First-principles data

When orthorhombic HfMgB4 [Immm] is calculated with DFT-PBE, the mean separation ⟨d⟩ between hafnium and its 12 closest neighbors is 2.512 angstrom.

We ran DFT-PBE on monoclinic HfTi [C2/m] and found that its mean separation ⟨d⟩ between hafnium and its 12 closest neighbors is 3.052 angstrom and its mean separation ⟨d⟩ between titanium and its 12 closest neighbors is 3.040 angstrom.